DFT (r2SCAN) gives dolomite-type MgCdC₂O₆ (R3̄) ([112̄0] axis strained uniaxially by -4.5%) (remark: doubtful) a hole eff. mass (directional harmonic avg.) of 2.486 m₀. DFT-PBEsol gives HfAl₂F₈ (C2/m) a hole eff. mass (directional harmonic avg.) of 1.875 m₀. rev-vdW-DF2 gives ZrSn₂S₆ (P3̄1m) a hole eff. mass (directional harmonic avg.) of 0.572 m₀, a G_VRH of 17.95 GPa, a VRH Young's modulus of 45.37 GPa, an elastic stiffness c11 of 105.2 GPa and an elastic stiffness c12 of 34.22 GPa. DFT (r2SCAN) gives Zr3TiO8 (I-42m) (+0.8% biaxial strain in the (001) plane) (remark: doubtful) a hole eff. mass (directional harmonic avg.) of 1.741 m₀. DFT-PBEsol gives Cs2Au2SeS5 (C2) a hole eff. mass (directional harmonic avg.) of 0.956 m₀. TM gives Al₂Ti₂O₇ (C2/c) (at p = 3 GPa) (remark: doubtful) a hole eff. mass (directional harmonic avg.) of 2.914 m₀. GFN1-xTB (tight binding) gives SnSi₅C₆ (R3) ([0001] axis strained uniaxially by -1%) a hole eff. mass (directional harmonic avg.) of 0.943 m₀, a strain energy of 1.492 meV per atom and a uniaxial stress (+ tensile, − compressive) of -4.135 GPa. rVV10 gives C6H4INO (P21) (remark: doubtful) a hole eff. mass (directional harmonic avg.) of 3.567 m₀. r2SCAN+D3(BJ) predicts that POF (P2₁) (remark: doubtful) has a hole eff. mass (directional harmonic avg.) of 1.056 m₀. DFT (r2SCAN) gives palmierite-type strontium orthovanadate (+3% (0001) biaxial strain, out-of-plane dimension fixed) (remark: doubtful) a hole eff. mass (directional harmonic avg.) of 2.303 m₀. DFT-PBEsol gives CdHgS₂ (Pna2₁) (biaxial ε∥ = -1.5%, (001) plane) (remark: doubtful: the gap is so narrow that the bands may be inverted) a hole eff. mass (directional harmonic avg.) of 0.118 m₀. DFT-PBEsol predicts that LiAgB₂S₄ (I4̄) (+2.25% [110]/[001] shear strain) (remark: doubtful) has a hole eff. mass (directional harmonic avg.) of 0.990 m₀.